vdW-DF2 run on Cu2ZnSiSe4 in Pmn21, As substituting for Si, 1 in 4 (remark: doubtful: it includes the strain energy of another functional's geometry) finished: substitution energy = 1.38 eV
PET-OMat-S (machine-learned potential) run on InGa₅P₂As₄ in Pmm2, Cd substitutional on Ga (site 1 of 5), on 1 of 10 sublattice sites finished: substitution energy = 0.98 eV